{"compound": "rock salt NiO", "experimental value": "zone-centre TO phonon 401 cm⁻¹ (298 K, infrared absorption)", "method": "revPBE", "frequency of the q = 0 transverse optical mode [cm⁻¹]": 314}